1. TiMoSi2C4 in P3m1: DFT (PBEsol) (remark: without LO-TO splitting) highest-frequency Γ mode without LO–TO splitting 758 cm⁻¹
2. WTi3C4 in Amm2: hybrid DFT (HSE06) average volume per atom 13 Å³ per atom